Simulation summary

Cr3InMg2S8 [No. 166], at 300 K | r2SCAN | lattice thermal conductivity κL: 12 W/(m·K) | phonon thermal conductivity of the isotopically pure crystal: 12 W/(m·K) | lattice thermal conductivity of a polycrystal with 100 nm grains: 5.6 W/(m·K) | phonon thermal diffusivity: 6.4 mm²/s | volumetric heat capacity at constant volume: 1.85 MJ/(m³ K) | anharmonic phonon linewidth as a percentage of phonon frequency (weighted by heat capacity): 0.69